Formula; System; Theory; Remark; Lower-bound estimate of the decadic logarithm of the uptake-rate ratio of Cu(111) to hydroxylated Si3N4 at 150 °C; Lower-bound estimate of the decadic logarithm of the uptake-rate ratio of Cu(111) to hydroxylated Si3N4 at 250 °C; Lower-bound estimate of the decadic logarithm of the uptake-rate ratio of Cu(111) to hydroxylated Si3N4 at 350 °C; Upper bound on log10 of the Cu(111):hydroxylated Si3N4 uptake-rate ratio at 150 °C; Upper bound on log10 of the Cu(111):hydroxylated Si3N4 uptake-rate ratio at 250 °C; Upper bound on log10 of the Cu(111):hydroxylated Si3N4 uptake-rate ratio at 350 °C
bare Cu(111) versus β-Si3N4(0001) with 6.0 OH and 6.0 NH per nm²; "initial uptake of HfCl4 after the inhibitor 3-hexyne (100 Pa; a full layer wherever it stays), precursor at 10 Pa"; transition-state theory on rev-vdW-DF2//r2SCAN+rVV10 (no better than guessing on published processes); "this method missed its lab check on sticking probabilities; first steps on ideal surfaces, not a film's selectivity; the limits are for a further step that takes 1 s or no time; the slab has a lower form; this approach missed its lab check on selectivity; uptake on Cu(111) is rough; uptake on hydroxylated Si3N4 may be too low"; -8.8; -5.3; -3.3; 9.2; 5.9; 7.7